CuInSiS$_{4}$ (I$\bar{4}$) by r²SCAN (remark: without LO-TO splitting) → highest zone-center phonon 521 cm-1
YAg$_{3}$Sc$_{2}$S$_{6}$ (C2/m) by r²SCAN (remark: has imaginary modes; without LO-TO splitting) → highest zone-center phonon 346 cm-1
UFe₂Ge₂ (I4/mmm, #139) by r²SCAN (remark: without LO-TO splitting) → highest zone-center phonon 254 cm-1
LaAg$_{2}$IrO$_{6}$ (P2$_{1}$/c) by r²SCAN (remark: has imaginary modes; without LO-TO splitting) → highest zone-center phonon 713 cm-1
Lu$_{2}$Zr$_{2}$O$_{7}$ (C2/m) by r²SCAN (remark: without LO-TO splitting) → highest zone-center phonon 855 cm-1
C3H3KO3 (P21/c) by r2SCAN+rVV10 (remark: without LO-TO splitting) → highest zone-center phonon 3134 cm-1
Ba4SbAsO (Cmcm) by r2SCAN+rVV10 (remark: has imaginary modes; without LO-TO splitting) → highest zone-center phonon 377 cm-1
MgAgP (F$\bar{4}$3m) by r²SCAN (remark: without LO-TO splitting) → highest zone-center phonon 266 cm-1
LiPr2(CN2)2F3 (C2/c) by r²SCAN (remark: without LO-TO splitting) → highest zone-center phonon 2096 cm-1
CuFeF$_{5}$ (P$\bar{1}$) by r2SCAN+U (remark: has imaginary modes; without LO-TO splitting) → highest zone-center phonon 590 cm-1
LaGaF$_{6}$ (R$\bar{3}$m) by r²SCAN (remark: has imaginary modes; without LO-TO splitting) → highest zone-center phonon 604 cm-1
NaAlP2S6 (Fdd2) by r²SCAN (remark: without LO-TO splitting) → highest zone-center phonon 620 cm-1
InGaSeS$_{2}$ (Cmc2$_{1}$) by r2SCAN+rVV10 (remark: without LO-TO splitting) → highest zone-center phonon 385 cm-1
SrFeSn(PO$_{4}$)$_{3}$ (R$\bar{3}$) by r2SCAN+U (remark: without LO-TO splitting) → highest zone-center phonon 1205 cm-1
Mg4Te3S (Pmm2) by r2SCAN+rVV10 (remark: without LO-TO splitting) → highest zone-center phonon 325 cm-1
Gd3AuO6 (P-1) by r²SCAN (remark: without LO-TO splitting) → highest zone-center phonon 635 cm-1